DFT results

Calculations on the S-decorated V_O near the interface between the (001) face of monoclinic HfO2 and amorphous SiO2 (defect depth 0.2 Å from interface 1, host m-HfO2) with hybrid DFT (HSE06) (remark: one site in one model; not checked against measurements) yield an energy gain on capture of a free S atom (positive if bound) without change of the charge state 0 of 4.92 eV and a binding energy (positive if bound) relative to a free S atom (Fermi level at the CBM of monoclinic HfO2) of 4.45 eV.